Simulation summary

Calculations on a free-standing (001) slab of polar orthorhombic (Pca21) Hf0.5Zr0.5O2 with 6 cation layers (P along c, Hf/Zr alternating planes, 1×2, +P face capped with 2 OH⁻ and −P face with 2 H⁺, 2×Sm_Hf and 1×V_O per 53 Å² cell, dopants in the centre layers) with r2SCAN on r2SCAN+rVV10 geometries (remark: not checked against measurements; the doped film is only metastable; includes a rearrangement of a face) yield a ΔE_sol for host + bixbyite Sm2O3 → Sm-doped host + monoclinic HfO2 of -0.048 eV per Sm.